Simulation summary

| crystal | space group | case | method | remark | result |
|---|---|---|---|---|---|
| YCoNi3B | #21 | - | SevenNet-l3i5 (machine-learned potential) | - | G_VRH 61.10 GPa; E_Hill 162.5 GPa; highest Γ-point phonon frequency of the simulation cell 611.0 1/cm; alloy formation enthalpy from the P6/mmm parent compounds YNi4B and YCo4B 16.25 meV per atom; polycrystalline Poisson's ratio ν (Hill average) 0.330; polycrystalline longitudinal elastic wave velocity v_l 5.676 km s⁻¹ |
| Ga2TeSe | #160 | - | MACE-MPA-0+D3(BJ) (machine-learned potential) | - | V/N 27 Å³ per atom |
| Nb3CN2 | #38 | - | GGA-PBEsol | - | V/N 11 Å³ per atom |
| CaMn2Se4 | #227 | - | vdW-DF | not the ground state | magnetic moment 1.1 μB per atom |
| zinc-blende GaAs | #216 | neutral missing gallium atom, 32 atoms per supercell | GGA-PBEsol | - | mean radial displacement of the defect's first coordination shell (positive outward) -0.290 angstrom; greatest distance moved by any host atom 0.290 angstrom |
| MgCd2HgSe4 | #8 | - | AM05 | - | m_e* 0.08 m₀ |
| K2Na2H4SeS3 | #8 | - | r²SCAN | - | m_e* 0.37 m₀ |
| MnBi2Te4 | - | neutral missing tellurium atom (next to 3 Bi) in a sheet, 28 atoms per supercell | GGA-PBEsol | doubtful | conduction band minimum below the vacuum level 4.4 eV |